Calculated properties

Compound  Symmetry  Functional  Remark  Result  measured
ZrLaNO$_2$  No. 51  DFT-PBE  -  volume 14.6 Å³/atom  -
TiAl$_2$SrO$_6$  No. 121  MACE-MPA-0+D3(BJ) (machine-learned potential)  without LO-TO splitting  highest zone-center phonon 787 cm-1  -
niobium monocarbide  No. 187  DFT-PBEsol  -  density 7.685 g/cm³; mean distance to the nearest neighbour 2.257 Å; lattice constant a 3.026 Å; lattice constant c 2.858 Å; shortest distance from Nb to another atom 2.257 Å  NbC (face-centred cubic, Fm-3m): density = 7.82 g/cm³
NbTa$_2$N$_3$  No. 194  DFT-PBEsol  -  density of states within about 0.4 eV of the Fermi level 0.268 states/eV per atom  -